Computed values

tetragonal strontium titanium trioxide, V_{Sr} defect, total spin moment of 1 μB in the -1 charge state and 0 μB in the -2 charge state by HSE06 (remark: one charge is never the lowest (negative U); depends on the cell's size; may include a distortion of the host itself; from an extrapolated curve; such barriers missed their lab check, and real ones can be far lower) → Marcus electron-capture barrier, q = -1 0.66 eV, Eb,p (classical, CC diagram, q = -2 before capture) 0.19 eV, Marcus barrier height for hole trapping at the defect with charge -2 0.19 eV
beta-Si3N4 (space group P63/m), C on Si's site next to a vacancy of N, on the N site with 3 Si neighbours at a mean 1.74 Å, net spin 1 μB at charge 0 and 0 μB at charge -1, in a metastable form at charge 0 by DD-r2SCAN (remark: other motions may carry the capture; such barriers missed their lab check, and real ones can be far lower) → Marcus electron-capture barrier, q = 0 0.53 eV
rutile TiO2 (space group P42/mnm), Pd on Ti's site, net spin 0 μB at charge 0 and 1 μB at charge -1 by r2SCAN (remark: depends on the cell's size; such barriers missed their lab check, and real ones can be far lower) → Marcus electron-capture barrier, q = 0 0.02 eV
diamond cubic elemental silicon, Te_{Si}–Al_{Si} pair, total spin moment of 0 μB in the +1 charge state and 1 μB in the 0 charge state by DD-r2SCAN (remark: depends on the cell's size; such barriers missed their lab check, and real ones can be far lower) → Marcus electron-capture barrier, q = +1 0.08 eV
zincblende gallium(III) antimonide (space group F-43m), V_{Ga} defect, total spin moment of 2 μB in the -1 charge state and 1 μB in the -2 charge state by HSE06 (remark: the spin is unsure; such barriers missed their lab check, and real ones can be far lower) → Marcus electron-capture barrier, q = -1 0.59 eV, Marcus barrier height for hole trapping at the defect with charge -2 0.21 eV
4H-SiC (space group P63mc), P on Si's site next to interstitial H, on the hexagonal site of Si, net spin 1 μB at charge +1 and 0 μB at charge 0, in a metastable form at charge +1 by r2SCAN (remark: one charge is never the lowest (negative U); from an extrapolated curve; such barriers missed their lab check, and real ones can be far lower) → Marcus electron-capture barrier, q = +1 0.95 eV, Marcus barrier height for hole trapping at the defect with charge 0 0.06 eV
wurtzite AlN (space group P63mc), Zn on Al's site next to a vacancy of N, net spin 0 μB at charge +2 and 1 μB at charge +1 by HSE06 (remark: such barriers missed their lab check, and real ones can be far lower) → Marcus electron-capture barrier, q = +2 1.94 eV, Eb,p (classical, CC diagram, q = +1 before capture) 0.02 eV, Marcus barrier height for hole trapping at the defect with charge +1 0.01 eV
cubic Y2O3 (space group Ia-3), Ti on Y's site, on the Y site with 6 O neighbours at a mean 2.28 Å, net spin 0 μB at charge +1 and 1 μB at charge 0 by DD-r2SCAN (remark: such barriers missed their lab check, and real ones can be far lower) → Marcus electron-capture barrier, q = +1 0.33 eV
cubic indium monophosphide (space group F-43m), Sb_{In} defect, total spin moment of 0 μB in the +2 charge state and 1 μB in the +1 charge state by DD-r2SCAN (remark: such barriers missed their lab check, and real ones can be far lower) → Marcus electron-capture barrier, q = +2 0.12 eV, Eb,p (classical, CC diagram, q = +1 before capture) 0.33 eV, Marcus barrier height for hole trapping at the defect with charge +1 0.27 eV
diamond-cubic germanium, N_{Ge}–C_{Ge} pair, total magnetic moment 0 μB for q = -1 and 1 μB for q = -2, metastable configuration at q = -1 by DD-r2SCAN (remark: it has rearranged away from the named sites; one charge is never the lowest (negative U); depends on the cell's size; other motions may carry the capture; such barriers missed their lab check, and real ones can be far lower) → Marcus barrier height for hole trapping at the defect with charge -2 0.40 eV
β-gallium sesquioxide, Re_{Ga} defect, Ga sublattice position coordinated by 6 O atoms, mean separation 2.00 Å, total spin magnetization 0 μB (charge state +4), 1 μB (charge state +3), metastable state of the +4 defect by r2SCAN (remark: one charge would lose its carrier to a band; such barriers missed their lab check, and real ones can be far lower) → Marcus electron-capture barrier, q = +4 1.48 eV
bixbyite In2O3 (space group Ia-3), C on O's site, net spin 0 μB at charge +6 and 1 μB at charge +5 by r2SCAN (remark: it has rearranged away from the named sites; one charge is never the lowest (negative U); an unsure charge correction; from an extrapolated curve; such barriers missed their lab check, and real ones can be far lower) → Marcus electron-capture barrier, q = +6 0.25 eV